Calculated properties

* amorphous In-Ga-Zn oxide (In:Ga:Zn = 3:1:2), Ga atom (bonded to 4 O; 3.09 Å from the defect) at an O vacancy (charge +2; the missing O was bonded to 2 In and 1 Ga; nearest metals In at 2.2 Å, In at 2.5 Å, Ga at 3.0 Å, Ga at 3.1 Å and In at 3.3 Å): HSE06 on r2SCAN geometries (remark: such values missed their lab check; a learned potential made the glass; includes a lasting rearrangement of the glass) quadrupole coupling C_Q of ⁷¹Ga 10.8 MHz
* Ge (Fd-3m) with As on 3.12% of the Ge sites (1.4×10²¹ cm⁻³), periodic array of neutral dopants, at the undoped r2SCAN lattice, no spin-orbit coupling, conduction band edge taken at L: TASK on r2SCAN geometries (remark: not checked against measurements) shift of the valence band edge on doping (aligned at the host's cores) -0.125 eV, spectral weight kept by the valence band edge 98 %, share of the valence band edge on As 2.7 %, shift of the conduction band edge on doping (aligned at the host's cores) -0.161 eV, spectral weight kept by the conduction band edge 98 %, share of the conduction band edge on As 3.6 %
* a-SiO<sub>2</sub> functionalized with OH at 4.1 groups/nm², C atom (in C6H16NSi; bonded to 3 H and C; one of 4 alike) of reacted SiH3(NiPr2) (split into C6H16NSi (on O) and H (on Si)), coverage 0.69 per nm²: HSE06 ΔSCF on r2SCAN+rVV10 geometries (remark: its lab check passed, but had no case like this; one small patch, and a learned potential made the glass; the surface is metastable, as it has a lower form; other products may be lower) core-level C 1s binding energy (from the vacuum level of the adsorbate-free surface, calibrated to one measured line) 290.16 eV
* fluorinated α-Al2O3(0001), with 15.3 F per nm², reaction AlH* + F* + SiH4(g) → AlH2* + SiH3F(g) at a top Al atom (originally bonded to 3 O and 3 F), 1.37 nm² cell: RPBE//r2SCAN+rVV10 (remark: not checked against measurements) reaction energy of the ligand's uptake 0.73 eV
* (100) face of MgO with no preadsorbed species, etch step PF3(g) → F (on 2 Mg) + PF2 (on 2 Mg and 1 O) (PF3 breaking its P-F bond), 1.41 nm² cell: r2SCAN+rVV10 (remark: not checked against measurements; the path starts from an adduct; the product is barely a minimum; the saddle covers only a later part of the step; the saddle covers only part of the step; the saddle may be that of another motion) reverse barrier 0.00 eV
* XeF<sub>2</sub> adsorbed on TiN(111) terminated by a complete O layer on the sites of the next N layer, coverage 1.08 per nm², intact: r2SCAN+rVV10 (remark: an idealized termination; at best metastable, as a reacted form is lower in r2SCAN+rVV10) net Bader charge on the adsorbate 0.00 e, work function change on adsorption -0.02 eV
* Al3Ta [I4/mmm], 0.2 at.% excess Ta, D022 structure: r2SCAN + dilute-defect thermodynamics (remark: this method missed its lab check on diffusion in compounds) effective activation energy at 300 °C of diffusion by the Al vacancy, formation plus migration (in the basal plane) 2.51 eV, effective activation energy at 300 °C of diffusion by the Al antisite-vacancy pair, formation plus migration (in the basal plane) 11.09 eV, effective activation energy at 300 °C of diffusion by the Ta antisite-vacancy pair, formation plus migration (in the basal plane) 2.57 eV, effective activation energy at 300 °C of diffusion by the Al interstitial, formation plus migration (in the basal plane) 5.68 eV, effective activation energy at 300 °C of diffusion by the Ta interstitial, formation plus migration (in the basal plane) 6.77 eV
* amorphous In-Ga-Zn-O (In:Ga:Zn = 2:2:1), Zn atom (with a share of the trapped electrons; neighbours O at 1.95, 2.05 and 2.42 Å; nearest metal In at 2.73 Å; 3.73 Å from the defect) at interstitial H (charge -1; as a hydroxyl; nearest metals Ga at 2.3 Å, Ga at 2.8 Å, In at 2.9 Å, Zn at 2.9 Å and In at 3.3 Å): r2SCAN ΔSCF (remark: not checked against measurements; a learned potential made the glass; metals trap two of the electrons, and in HSE06 such forms are almost never as stable as charge +1; includes a lasting rearrangement of the glass; without the cell's charged background, about 0.2 eV higher per unit of positive charge) core-level Zn 2p binding-energy shift (relative to its element's mean in the defect-free film) -0.26 eV
* gaseous TaCl3(NH2)⁻, singlet, anion of: amidotrichlorotantalum: PBE0-D3(BJ)//ωB97X-D3(BJ) electronic energy of the triplet relative to the singlet 0.05 eV
* gaseous CoCp(C2H4)2⁺, doublet, cation of: (cyclopentadienyl)bis(ethylene)cobalt: PBE0-D3(BJ)//ωB97X-D3(BJ) electronic energy of the quartet relative to the doublet 0.28 eV
* HfRh<sub>3</sub>B [Pm-3m], r2SCAN structure: PBEsol + Boltzmann transport with a constant relaxation time (remark: the same calculation in r2SCAN missed its lab check on Hall coefficients for a constant mean free path; its Fermi surface is small, so slight doping could change this greatly; it has a gap, or nearly one, in some functional, so may be no metal; the mean Hall coefficient's sign depends on the scattering that is assumed) ordinary weak-field Hall coefficient at 295 K (negative if electron-like) -44.9 ×10⁻¹⁰ m³/C
* wurtzite aluminum nitride, N vacancy (VN), charge -1: r²SCAN (remark: such values missed their lab check; the ground state's spin is unsure) initial-state N 1s binding-energy shift from the perfect crystal (mean over 2 atoms 3.0 Å from the defect's centre, the lower in value of 2 sorts there) -0.38 eV, initial-state N 1s binding-energy shift from the perfect crystal (mean over 3 atoms 3.0 Å from the defect's centre, the higher in value of 2 sorts there) -0.28 eV, initial-state N 1s binding-energy shift from the perfect crystal (one atom 3.1 Å from the defect's centre) -0.52 eV, initial-state N 1s binding-energy shift from the perfect crystal (mean over 2 atoms 3.2 Å from the defect's centre, the 3rd highest in value of 3 sorts there) -0.70 eV, initial-state N 1s binding-energy shift from the perfect crystal (mean over 2 atoms 3.2 Å from the defect's centre, the 2nd highest in value of 3 sorts there) -0.59 eV, initial-state N 1s binding-energy shift from the perfect crystal (one atom 3.2 Å from the defect's centre, the highest in value of 3 sorts there) -0.54 eV
* polar orthorhombic (Pca21) HfO2 with La on 3.12% of the cation sites, Gd on 3.12% of the cation sites and compensating vacancies on 1.56% of the O sites, stress-free, one quasi-random Hf30LaGdO63 cell, uniform polarization reversal with oxygen crossing the cation planes, through Pbcm: PBEsol (remark: the same calculation in r2SCAN+rVV10 missed its lab check; real films switch at far lower fields) intrinsic coercive field from the path's steepest slope (forward) 18.3 MV/cm, intrinsic coercive field from the path's steepest slope (backward) 18.5 MV/cm
* first-order saddle point on the gas-phase ligand-exchange pathway from MoOF<sub>4</sub> + AlH<sub>3</sub> to MoH(O)F<sub>3</sub> + AlH<sub>2</sub>F, singlet path, step 2 of 2: ωB97X-D3(BJ) Mo-F distance (bond that the reaction breaks) 2.33 Å, Mo-F Mayer bond order (bond that the reaction breaks) 0.21, Al-H distance (bond that the reaction breaks) 2.14 Å, Al-H Mayer bond order (bond that the reaction breaks) 0.12, Mo-H distance (bond that the reaction forms) 1.73 Å, Mo-H Mayer bond order (bond that the reaction forms) 0.81
* the aqueous cleavage of the Si-Si bond of Si(SiH3)(PH2)(OH)-SiH3 (a cluster model of silicon with phosphorus) by HF, 3 further explicit waters, etchant at 1 mol/L, associative path: ωB97M-V/C-PCM//B3LYP-D4 (remark: this method missed its lab check) Gibbs energy barrier at 25 °C (largest rise from the reactants or any minimum reached first) 102.9 kJ/mol, log10 of the Eyring rate per bond in s⁻¹ (25 °C, 1 mol/L of etchant) -5.2
* amorphous In-Ga-Zn oxide (In:Ga:Zn = 1:4:1), O atom (bonded to 1 In and 3 Ga; 2.30 Å from the defect) at interstitial H (charge -1; as H on metal; nearest metals Ga at 1.6 Å, Ga at 1.7 Å, Ga at 2.9 Å, Ga at 3.1 Å and Ga at 3.2 Å): r²SCAN (remark: such values missed their lab check; a learned potential made the glass; usually not the lowest form at this charge) quadrupole coupling C_Q of ¹⁷O 1.59 MHz, field-gradient asymmetry η 0.57
* HfO2 [Pca21], F on O's site next to Ti on Hf's site, in its lowest form at each charge: DD-r2SCAN (remark: its two charges lie on unlike sites or axes; not checked against measurements) transition level above valence band (+1/0) 3.67 eV, pressure coefficient of the transition level's height above the valence band (+1/0) 17 meV/GPa, pressure coefficient of the transition level's depth below the conduction band (+1/0) -6 meV/GPa
* bare CoSi2(111), ending in a Si-Co-Si trilayer, C atom (bonded to 3 H and C; one of 4 alike) of intact adsorbed Hf(NEtMe)4, coverage 0.91 per nm²: r2SCAN+rVV10 bond length C-H 1.09 Å, bond length C-C 1.52 Å, height above the adsorbate-free surface's top heavy atom 4.0 Å
* the gas-phase ion-pair formation e⁻ + CF3C≡CF → CF3CC⁺ (rearranged) + F⁻ + e⁻, parent molecule: tetrafluoropropyne: PBE0-D3(BJ)//ωB97X-D3(BJ) (remark: not checked against measurements) thermochemical threshold energy at 0 K 12.49 eV
* solid phase of La(C<sub>5</sub>H<sub>5</sub>)<sub>3</sub>, molecules joined by long bonds, space group P21/c, 8 formula units per primitive cell, hypothetical packing copied from the Ho analogue: rev-vdW-DF2 (remark: this method missed its lab check on differences between like compounds; this functional's sublimation energies depend on the pseudopotentials) static sublimation energy (no vibrations) 153.3 kJ/mol, sublimation enthalpy at 298 K (estimated as the static energy minus 2RT) 148.4 kJ/mol, energy to separate the crystal into unrelaxed molecules 169.7 kJ/mol, energy change of a free molecule on relaxing from its shape in the crystal -16.4 kJ/mol
* NiCl2(10-14), reaction Ni* + 2 Cl* + 2 NH3(g) → Ni vacancy + NiCl2(NH3)2(g) at a top Ni atom (originally bonded to 5 Cl), 1.44 nm² cell: rev-vdW-DF2//r2SCAN+rVV10 (remark: not checked against measurements; another spin state is close in energy) overall reaction energy per atom removed 0.15 eV
* HfO<sub>2</sub>:(La,Mo) in the polar Pca2₁ phase, on 6.25% and 3.12% of cation sites respectively, stress-free, one quasi-random Hf29La2MoO64 cell, single domain, axis 1 the long one and 3 along the polarization as counted from fluorite: HSE06 (remark: not checked against measurements) elastic constant C11 258 GPa, elastic constant C22 367 GPa, elastic constant C33 372 GPa, elastic constant C23 115 GPa, elastic constant C13 72 GPa, elastic constant C12 93 GPa
* gaseous BiCl, name: bismuth monochloride: ωB97M-V//ωB97X-D3(BJ) Bi 6p share of the extra electron's orbital in the relaxed anion 94 %, Cl 3p share of the extra electron's orbital in the relaxed anion 4 %, root-mean-square radius of the extra electron's orbital in the relaxed anion 2.0 Å
* gas-phase reaction Si(CH3)2(N(CH3)2)2 + SiH(OSiH3)3 → Si(CH3)2(N(CH3)2)(Si(OSiH3)3) + HN(CH3)2, second reactant: a molecular model of a hydride; surface modeled: silica: ωB97X-D3(BJ) Si-N distance (reacting bond in the first reactant) 1.73 Å, Si-N Mayer bond order (reacting bond in the first reactant) 1.09, Hirshfeld charge on the Si in the first reactant 0.43 e, H-Si distance (reacting bond in the second reactant) 1.47 Å, H-Si Mayer bond order (reacting bond in the second reactant) 0.97
* CH3 adsorbed on Cu(111): rev-vdW-DF2 (remark: this method missed its lab check on binding energies) harmonic free energy of adsorption at 10 Pa (200 °C) -0.43 eV, harmonic free energy of adsorption at 10 Pa (300 °C) -0.19 eV, harmonic free energy of adsorption at 10 Pa (400 °C) 0.04 eV
* β-ZrF<sub>4</sub>(100) with one extra ZrF<sub>4</sub> unit, reaction Zr(CH3)3* + F* → ZrF(CH3)3(g) at the added Zr atom (originally bonded to 6 F), 1.54 nm² cell: RPBE//r2SCAN+rVV10 (remark: not checked against measurements) desorption energy of the etch product 0.16 eV
* AlN (wurtzite), O content 12.5% of anion sites, compensating cation vacancies 4.17% of cation sites, stress-free, Al46N42O6 cell: PBEsol longitudinal sound speed along c at open circuit 10.38 km/s
* interstitial H in amorphous In-Ga-Zn oxide (In:Ga:Zn = 2:3:1), 174-atom sample no. 7, Fermi level at the conduction band minimum, against ½H2: HSE06 (relaxed in HSE06) (remark: a learned potential made the glass; the activation energy is too high, to judge by measurements) lowest formation energy plus long-range migration barrier (charge +1) 0.41 eV
* bare Ru(0001), NH3 adsorbed on a full inhibitor layer of aniline (bound by aniline → C6H6N* + ½ H2; 1.9 per nm²), 1.57 nm² cell: transition-state theory on r2SCAN+rVV10 (remark: this method missed its lab check on layers' densities and losses) Arrhenius activation energy of molecular desorption (250 °C) 0.86 eV, log10 of the prefactor of molecular desorption in s⁻¹ (250 °C) 17.0, log10 of the rate constant of molecular desorption in s⁻¹ (150 °C) 6.7, log10 of the rate constant of molecular desorption in s⁻¹ (250 °C) 8.7, log10 of the rate constant of molecular desorption in s⁻¹ (350 °C) 10.0, log10 of the rate constant of molecular desorption in s⁻¹ (450 °C) 10.9
* polar orthorhombic (Pca21) Hf<sub>0.5</sub>Zr<sub>0.5</sub>O<sub>2</sub> with Si on 6.25% of the cation sites, (111) film at 0% biaxial strain, one quasi-random Hf15Zr15Si2O64 cell, uniform polarization reversal with the polar and spacer layers swapping roles: PBEsol (remark: the same calculation in r2SCAN+rVV10 missed its lab check; another path to the same state is lower; real films switch at far lower fields) intrinsic coercive field from the path's steepest slope (forward) 7.2 MV/cm, intrinsic coercive field from the path's steepest slope (backward) 7.4 MV/cm
* bare a-InGaZnO<sub>4</sub>, F atom (in a molecule with no bond to the surface; bonded to H; donating an H bond to O) of intact adsorbed HF, coverage 0.86 per nm²: HSE06 ΔSCF on r2SCAN+rVV10 geometries (remark: not checked against measurements; one small patch, and a learned potential made the glass; at best metastable, as a reacted form is lower) core-level F 1s binding-energy shift (relative to F bonded to H in gaseous HF) -3.59 eV
* amorphous hydrogenated silicon carbonitride (a-SiCN:H) containing 21 at.% hydrogen (Si<sub>46</sub>N<sub>32</sub>C<sub>26</sub>H<sub>28</sub> model), reaction Si-H + NH3 → Si-NH2 + H2 of one molecule with one Si-H bond, at one 1.49 Å bond picked as typical, with the attacked Si bonded to 1 H, 1 N and 2 C, and the leaving H to 1 Si: rev-vdW-DF2 on r2SCAN+rVV10 geometries (remark: barely checked against measurements; the glass is a bond-switching model; other bonds change too; this glass's gap and easiest reactions may be those of defects; probably about 0.2 eV too low, to judge by coupled cluster on molecules; the highest of 2 saddles; a higher saddle may lie on the way) activation barrier (from the molecule's lowest state beside the bond) 1.35 eV